DFT results

Q: What does B3LYP-D4/C-PCM give for the transition state in the aqueous cleavage of the Ge-H bond of Ge(GeH3)3-H (a cluster model of germanium) by acid hydrolysis with H3O⁺ (3 further explicit waters, etchant at 1 mol/L, direct path with no adduct; at this point: Ge-O forms, Ge-H breaks and 2 H transfers)?
A: The Ge-H distance (bond to the leaving group) is 1.807 Å, the magnitude of the imaginary frequency is 701 cm-1, the Ge-O distance (forming bond) is 2.497 Å and the angle between the forming bond and the bond to the leaving group is 176 degrees.

Task: estimate the B3LYP-D4/C-PCM result for the transition state in the aqueous oxidation of the Ge-H bond of Ge(GeH3)(SiH3)2-H (a cluster model of SiGe) by peracetic acid (3 further explicit waters, etchant at 1 mol/L, one-step oxidation; at this point: Ge-O forms, H-O forms, Ge-H breaks and O-O breaks).
Answer: Ge-H distance (bond to the leaving group) 1.638 Å, magnitude of the imaginary frequency 787 cm-1, Ge-O distance (forming bond) 2.997 Å and angle between the forming bond and the bond to the leaving group 10 degrees